DFT results

Task: estimate the TASK on r2SCAN+rVV10 geometries result for a shorted capacitor of wurtzite Al0.86Sc0.14N (0001) between Ru(0001) electrodes (8 cation planes thick, ordered alloy with zigzag chains of the rarer cation, hcp Ru strained to fit the film, abrupt single-domain model) (remark: not checked against measurements).
Answer: out-of-plane electric field E_film (negative if opposed to the polarization P) 2.0 MV/cm

Q: What does HSE06 hybrid DFT give for Na adatom on free-standing monolayer 2H-WSe₂ (remark: depends on the cell's size; not checked against measurements)?
A: The binding energy of the free neutral atom to the sheet (positive if bound) is 0.54 eV.

Task: estimate the DFT (PBEsol) result for high-Σ asymmetric grain boundary in fcc Cu (Σ75, 52.2°, planes (3 -4 0)/(2 -11 10)) with interstitial N (site 1 of 90, sorted from most to least stable with an ML potential, 1.04 solute atoms nm⁻²) (remark: not checked against measurements).
Answer: ΔE_seg (reference: solute at its most stable site in bulk Cu, negative = favourable) -0.83 eV

Q: What does rev-vdW-DF2 give for an ordered monolayer of the silanetriol C6H8O3Si (O-H* + R-Si(OH)3 → O-Si(OH)2R* + H2O, R = phenyl) on SiO₂(101) (α-cristobalite, 4.9 single Si-OH/nm²) (grafting density 2.45 molecules/nm², 1 per simulation cell) (remark: this kind of calculation missed its lab check; such tilts were far too large; the silanes aren't cross-linked)?
A: The chain tilt θt away from the perpendicular to the surface is 75 deg.

Task: estimate the optB88-vdW//rev-vdW-DF2 result for splitting of chemisorbed COH into adsorbed CO and a hydrogen adatom on Si-terminated TaSi₂(10-12) (remark: the same calculation in rev-vdW-DF2 missed its lab check).
Answer: Ea from the adsorbed reactant 0.48 eV

Task: estimate the PBE0-D3(BJ)//ωB97X-D3(BJ) result for the gas-phase dissociative electron attachment e⁻ + LaCl2(SH) → LaCl(SH) + Cl⁻ (remark: not checked against measurements).
Answer: thermodynamic energy threshold E_thr at 0 K 1.74 eV

Q: What does scalar-relativistic Hartree-Fock give for an isolated pair of neutral He and Ge atoms (lowest electronic state found, relative to the separate atoms) (remark: not checked against measurements)?
A: The interaction energy ΔE_int at 0.07 Å is 7812.4 eV, the interaction energy ΔE_int at 0.1 Å is 4582.9 eV, the interaction energy ΔE_int at 0.125 Å is 3201.7 eV, the interaction energy ΔE_int at 0.15 Å is 2336.2 eV, the interaction energy ΔE_int at 0.2 Å is 1339.8 eV and the interaction energy ΔE_int at 0.25 Å is 823.3 eV.

Task: estimate the LAK on r2SCAN geometries result for an O atom (neighbours Ga at 1.84 Å (which has 5 O), Ga at 1.85 Å (3 O), Zn at 2.04 Å (5 O); 3.39 Å from the defect) at an O vacancy holding two H (charge +1; as H2; the missing O was bonded to 3 Ga; nearest metals Ga at 1.7 Å, Ga at 2.6 Å, Ga at 2.8 Å, Ga at 2.9 Å and Ga at 3.4 Å) in amorphous Ga-Zn mixed oxide with a molar Ga-to-Zn ratio of 5:1 (remark: not checked against measurements; a learned potential made the glass; this form is never the stable one in HSE06).
Answer: oxygen-17 isotropic hyperfine coupling (HFC) -66.5 MHz, ¹⁷O hyperfine principal value (smallest in magnitude) -53.3 MHz, ¹⁷O hyperfine principal value (intermediate in magnitude) -53.5 MHz and largest-magnitude principal value of the ¹⁷O hyperfine tensor -92.8 MHz

Task: estimate the r2SCAN-D4//ωB97X-D3(BJ) result for gaseous SnCl2I (name: dichloroiodotin) (remark: not checked against measurements).
Answer: vertical ionization energy 9.02 eV, IP_ad 8.38 eV and AEA 3.89 eV

Q: What does ωB97X-D3(BJ) give for gaseous WCl5(OMe2)⁻ (triplet, anion of: pentachloro(dimethyl ether)tungsten)?
A: The highest Hirshfeld spin population among the chlorine atoms is 0.11 and the Hirshfeld spin population on the dimethyl ether ligand is 0.03.

Q: What does r2SCAN on r2SCAN+rVV10 geometries give for a free-standing (100) film of 6 cation layers cut from rutile (P42/mnm) TiO2 (in-plane lattice relaxed, with areas as cut, bare) (remark: not checked against measurements)?
A: The specific surface energy (mean of both faces) is 0.9 J/m² and the abs. face-to-face vacuum-level offset is 0.01 eV.

Task: estimate the rev-vdW-DF2 result for Cp(ads) → cyclo[CCHCHCHCH](ads) + H(ads) on the Co(0001) surface (remark: not checked against measurements).
Answer: reaction energy for separately adsorbed reactants and products 0.62 eV

Q: What does LAK ΔSCF on r2SCAN geometries give for an O atom (neighbours In at 2.03 Å (which has 5 O), In at 2.19 Å (6 O), In at 2.21 Å (6 O), In at 2.22 Å (5 O); 2.58 Å from the defect) at an O vacancy (charge +2; the missing O was bonded to 4 In; nearest metals In at 1.9 Å, In at 2.3 Å, In at 2.6 Å, In at 2.8 Å and In at 3.0 Å) in In₂O₃ (amorphous) (remark: not checked against measurements; a learned potential made the glass; without the cell's charged background, about 0.2 eV higher per unit of positive charge)?
A: The O 1s core-level binding energy shift relative to the O average in the defect-free film is 0.85 eV.

Q: What does r2SCAN+rVV10 give for a C atom (bonded to H and 2 C, and to Ru and Al of the surface; one of 2 alike) of intact adsorbed (benzene)(1,3-cyclohexadiene)ruthenium on RuAl(110) (clean surface) (θ = 1.00 nm⁻²) (remark: partly dissociated, with a bond stretched by over 18%; at best metastable, as a reacted form is lower)?
A: The carbon–hydrogen bond length is 1.09 angstrom, the smallest bonded C–C distance is 1.43 angstrom, the maximum bond distance r_max(C–C) is 1.48 angstrom, the C(adsorbate)-Ru(surface) bond distance is 2.27 angstrom, the C(adsorbate)-Al(surface) bond distance is 2.37 angstrom and the height along the surface normal, measured from the adsorbate-free slab's topmost heavy atom is 2.0 angstrom.

Task: estimate the r2SCAN-D4//ωB97X-D3(BJ) result for the gas-phase electron-impact dissociative ionization e + InH₂(NiPr₂) → InH₂⁺ + NiPr₂ + 2e (remark: not checked against measurements).
Answer: thermodynamic energy threshold E_thr at 0 K 9.21 eV

Task: estimate the HSE06-D3(BJ)//r2SCAN+rVV10 result for the reaction Zn (adatom) + Ga (top layer) → Zn (top layer) + Ga (adatom) (an adatom's exchange into the top layer) on clean (10-10)-oriented GaN surface (slab model with a 1.32 nm² lateral cell) (remark: not checked against measurements).
Answer: reaction energy -0.21 eV

Task: estimate the r2SCAN-D4//ωB97X-D3(BJ) result for the gas-phase dissociative ionization e⁻ + GaCl3(OH2) → GaCl2(OH2) + Cl⁺ + 2 e⁻ (remark: not checked against measurements).
Answer: thermodynamic energy threshold E_thr at 0 K 17.28 eV

Task: estimate the r2SCAN-D4//ωB97X-D3(BJ) result for the gas-phase dissociation Pt(MeCp)Me → PtMe + MeCp (remark: not checked against measurements; a ground state's spin is unsure).
Answer: BDE at 0 K 2.58 eV

Q: What does HSE06 hybrid DFT give for an adatom of K on free-standing monolayer 1T-ZrS2 (remark: a shallow level, mostly set by the cell's size; depends on the cell's size; such values missed their lab check)?
A: The (1+/0) donor level above the valence band is 1.82 eV, the (1+/0) donor level below the conduction band is 0.24 eV and the CTL (+1/0) w.r.t. vacuum is -5.29 eV.

Q: What does rev-vdW-DF2 give for few-layer MoS₂ (5 layers, AbA BaB AcA CbC BcB stacking order) (stacking listed bottom to top, anions in uppercase) (remark: not checked against measurements)?
A: The interlayer distance between the facing atomic planes of layers 1 and 2 from the bottom is 3.042 angstrom, the interlayer distance between the facing atomic planes of layers 2 and 3 from the bottom is 3.016 angstrom, the interlayer distance between the facing atomic planes of layers 3 and 4 from the bottom is 3.015 angstrom and the interlayer distance between the facing atomic planes of layers 4 and 5 from the bottom is 3.041 angstrom.

Task: estimate the HSE06 on r2SCAN+rVV10 geometries result for monolayer PtSe2 on a polar monolayer of CuInP2Se6 (√3×√3 on 1×1 cells, rotated by 30°, the polar layer strained to fit, the polar layer's dipole towards PtSe2, which lies on its side with the Cu) (remark: not checked against measurements).
Answer: valence band maximum relative to the vacuum above (at Γ in the supercell's folded zone) -6.110 eV, layer-projected weight of the valence band maximum (VBM) on layer 1 from the bottom 4 %, layer-projected weight of the valence band maximum (VBM) on layer 2 from the bottom 96 %, conduction band minimum relative to the vacuum above (at 0.71 of the way from Γ to K in the supercell's folded zone) -4.174 eV, proportion of the conduction-band-edge state localised in layer 1 from the bottom 6 % and proportion of the conduction-band-edge state localised in layer 2 from the bottom 94 %

Q: What does r2SCAN+rVV10//rev-vdW-DF2 give for the reaction SiH2I2* → SiHI2* + H* on Ru/Si-terminated CsCl-type RuSi(110) (remark: the same calculation in rev-vdW-DF2 missed its lab check; the barrier may be too low, as DFT didn't follow the whole path; it probably has a faster way to split; the saddle is mainly another motion than the bond's breaking)?
A: The Ea from the adsorbed reactant is 0.28 eV and the ETS relative to the gas-phase reactant is -1.81 eV.

Task: estimate the r2SCAN+rVV10//rev-vdW-DF2 result for (CH3)3CNH adsorbed on Si-terminated tetragonal WSi2(112) (remark: the same calculation in rev-vdW-DF2 missed its lab check).
Answer: ΔE_form with CH₄, NH₃ and H₂ gases as the energy reference 1.58 eV

Q: What does TASK give for model 2 of the a-SiO₂/a-InGaZnO₄ interface with a nearby oxygen vacancy (within a-SiO₂, 2.9 Å beyond interface 1, first shell of 2 Si) (remark: one site in one model; includes a wider rearrangement of the stack; the carrier is trapped on other atoms nearby; not converged with the cell's size; the same calculation in HSE06 missed its lab check)?
A: The (+2/0) charge transition level above the VBM of amorphous InGaZnO₄ is 1.49 eV.

Q: What does transition-state theory on r2SCAN+rVV10 give for the reaction Mo(CO)6 → MoC6O6(NH2)* (in which the surface's Si-N bond parts, with what it took from the surface in brackets) on amorphous Si3N4 with 4.3 NH2 and 4.3 NH per nm² (1.16 nm² cell, gas at 10 Pa) (remark: this method missed its lab check on sticking probabilities; its edge-sharing tetrahedra may be unusually reactive; one patch of a glass that a learned potential made; the slab has a lower form; with estimated vibrations)?
A: The log10 of the pre-exponential factor for the reaction from the adsorbed state in s⁻¹ at 250 °C is 12.6 and the common logarithm of the forward reaction rate coefficient (per second, from the adsorbed state) at 250 °C is -2.2.

Q: What does r2SCAN meta-GGA give for an In atom (bonded to 6 O; 2.55 Å from the defect) at an O vacancy holding two H (charge +2; as one H on metal and a hydroxyl; the missing O was bonded to 3 In; nearest metals In at 1.8 Å, In at 2.5 Å, In at 2.7 Å, Zn at 3.3 Å and In at 3.5 Å) in non-crystalline In–Ga–Zn oxide with [In]:[Ga]:[Zn] = 3:1:1 (remark: not checked against measurements; a learned potential made the glass; without the cell's charged background, about 0.2 eV higher per unit of positive charge; with the core hole its sign may differ)?
A: The initial-state contribution to the In 1s binding energy shift from the average over In atoms in the defect-free film is -0.17 eV and the initial-state In 1s core-level binding energy shift relative to the same atom in the defect-free structure is 0.12 eV.

Q: What does DD-RSH-CAM give for the point defect Pb_Ga in alpha-Ga₂O₃?
A: The minimum Pb–O interatomic distance in charge state +1 is 2.05 angstrom, the Pb dopant offset from the lattice site at q = +1 is 0.07 angstrom, the minimum Pb–O interatomic distance in charge state -1 is 2.23 angstrom and the Pb dopant offset from the lattice site at q = -1 is 0.40 angstrom.

Q: What does r2SCAN-D4//ωB97X-D3(BJ) give for dissociative electron capture by gaseous InBr₂I to give InBrI⁻ and atomic bromine (remark: not checked against measurements)?
A: The thermodynamic energy threshold E_thr at 0 K is -0.08 eV.

Q: What does rev-vdW-DF2 give for the reaction 3 TiSi(s) + SiCl4(g) → 2 TiSi2(s) + TiCl4(g) (remark: this method missed its lab check, putting depositions too far uphill)?
A: The reaction energy (electronic) is -0.53 eV, the free energy of reaction, ΔGr, at 200 °C and a partial pressure of 1 bar for each gas is -0.69 eV, the free energy of reaction, ΔGr, at 300 °C and a partial pressure of 1 bar for each gas is -0.72 eV and the free energy of reaction, ΔGr, at 400 °C and a partial pressure of 1 bar for each gas is -0.76 eV.

Q: What does ωB97X-D3(BJ) give for gaseous RuOCl⁺ (singlet, cation of: chlorooxoruthenium)?
A: The zero-point energy correction is 0.115 eV.

Task: estimate the DFT-LDA result for halite-structured Al₀.₆₇Sc₀.₃₃N with a cation-site Be occupancy of 12.5% and compensating nitrogen vacancies making up 4.17% of the N sublattice (0 GPa, Al₂₆Sc₁₆Be₆N₄₆ quasirandom supercell, single configuration) (remark: the same calculation in r2SCAN+rVV10 missed its lab check).
Answer: relative energy (wurtzite phase = 0) 1.0 meV per formula unit

Q: What does ωB97M-V//ωB97X-D3(BJ) give for the gas-phase dissociation RuH2(PF3)2⁺ (rearranged) → RuH2(PF3) + PF3⁺ (remark: not checked against measurements)?
A: The energy of dissociation at 0 K is 4.84 eV.